Simulation summary

Calculations on a free-standing (101) slab of polar orthorhombic (Pca21) Hf0.5Zr0.5O2 with 8 cation layers (polar c axis, alternating Hf/Zr planes, 1 × (O → 2 Cl) per 37 Å² surface cell on each side) with PBEsol on r2SCAN+rVV10 geometries (remark: not checked against measurements; includes the effect of the field from its faces' net charge; it may have no barrier to the lower form; only metastable) yield an excess energy per surface area (mean of both faces, relative to the crystal and free HCl and H2O at 0 K) of 0.766 J/m² and an energy relative to the bulk monoclinic (P21/c) phase and free HCl and H2O at 0 K of 275.3 meV per cation.